compound & space group & system & theory & density of states within about 0.2 eV of the Fermi level [states/eV per atom] \\
\hline
Sr3Zn2Sn2 & Immm & - & r²SCAN & 0.407 \\
IrAl$_3$(0001) surface & P6$_3$/mmc & 11.6 Å film & HSE06 & 0.421 \\
Zr$_2$Al$_3$ & - & thin film exposing the (110) face, about 9 Å thick ({210} on the underlying cubic axes), with Zn for the outermost Al & r²SCAN & 0.710 \\
V$_4$AgGaC$_2$(11-20) surface & P-6m2 & 7.2 Å film & PBEsol & 0.877 \\